First-principles data

| compound | space group | system | functional | remark | result |
|---|---|---|---|---|---|
| Ga3Al2As4Sb | R3m, rhombohedral | (0001) biaxial strain, ε∥ = +1.6%, ε⊥ = 0 | PBEsol | - | mean NN distance 2.489 Å; shortest bond length from Ga to its first coordination sphere 2.468 Å; d_max from Ga to its first coordination shell 2.656 Å |
| KHgSb | P63/mmc | - | SevenNet-l3i5+D3(BJ) (machine-learned potential) | doubtful: it relaxed to a cell whose proportions differ from the given one's by over 8%; without LO-TO splitting | highest optical phonon frequency at Γ 121 cm^-1 |